When the (111) facet of NiSi, Ni/Si-terminated, with adsorbed NH2 (1.16 nm² of surface per periodic cell) is calculated with rev-vdW-DF2 (remark: not checked against measurements; the surface itself rearranges), the ΔEf per adsorbate at 12.1 nm^-2 vs. NH3(g) and H2(g), mean is -0.39 eV.
When an adlayer of (CH3)3CN on Si-terminated Mo5Si3(110) (1.68 nm² cell) is calculated with RPBE//rev-vdW-DF2 (remark: not checked against measurements; the surface itself rearranges; at best metastable in rev-vdW-DF2; a forced packing, past saturation), the integral formation energy per adsorbate at 5.4 nm⁻² coverage, vs. CH4(g), NH3(g) and H2(g) is 5.81 eV.
We ran RPBE//rev-vdW-DF2 on an ethylcyclopentadienyl adlayer on the mixed Co/Si-terminated CoSi2(110) surface (1.62 nm² of surface per periodic cell) (remark: not checked against measurements) and found that its ΔEf per adsorbate at 0.6 nm^-2 vs. CH4(g) and H2(g), mean is 8.22 eV, its ΔEf per adsorbate at 1.2 nm^-2 vs. CH4(g) and H2(g), mean is 8.38 eV, its ΔEf per adsorbate at 1.9 nm^-2 vs. CH4(g) and H2(g), mean is 8.63 eV, its ΔEf per adsorbate at 2.5 nm^-2 vs. CH4(g) and H2(g), mean is 8.75 eV, its ΔEf per adsorbate at 3.1 nm^-2 vs. CH4(g) and H2(g), mean is 9.00 eV and its ΔEf per adsorbate at 4.9 nm^-2 vs. CH4(g) and H2(g), mean is 9.37 eV.
When NH adlayer on Si-terminated TaSi2(10-12) (1.53 nm² of surface per periodic cell) is calculated with rev-vdW-DF2 (remark: not checked against measurements; the surface itself rearranges; lies above a mixture of thinner and denser layers in rev-vdW-DF2), the ΔEf per adsorbate at 7.9 nm^-2 vs. NH3(g) and H2(g), mean is -0.68 eV.